Simulation summary

1. Fe6Mn3PdNi2 (P4/mmm, no. 123): SevenNet-0 (machine-learned potential) (remark: without LO-TO splitting) highest phonon wavenumber at q = 0 (without LO–TO splitting) 381 cm^-1
2. Be3Zn3Se5Te (P3m1, no. 156): PBEsol (remark: without LO-TO splitting) highest phonon wavenumber at q = 0 (without LO–TO splitting) 538 cm^-1
3. divanadium carbide (P-3m1, no. 164): SevenNet-l3i5 (machine-learned potential) (remark: without LO-TO splitting) highest phonon wavenumber at q = 0 (without LO–TO splitting) 614 cm^-1
4. HfNbMoS6 (R3, no. 146): r2SCAN+rVV10 (remark: not the ground state; doubtful; without LO-TO splitting) highest phonon wavenumber at q = 0 (without LO–TO splitting) 350 cm^-1
5. Ir2CoAl2 (I4/mmm): PET-OMat-S (machine-learned potential) (remark: without LO-TO splitting) highest phonon wavenumber at q = 0 (without LO–TO splitting) 384 cm^-1
6. LiGe2P3 (Imm2): PET-OMAD-S (machine-learned potential) (remark: without LO-TO splitting) highest phonon wavenumber at q = 0 (without LO–TO splitting) 454 cm^-1
7. ordered PbSe0.8Te0.2 (P-6m2, no. 187): PET-OMat-S (machine-learned potential) (remark: without LO-TO splitting) highest phonon wavenumber at q = 0 (without LO–TO splitting) 129 cm^-1
8. TiFe2Al (P4/mmm): r2SCAN (remark: without LO-TO splitting) highest phonon wavenumber at q = 0 (without LO–TO splitting) 329 cm^-1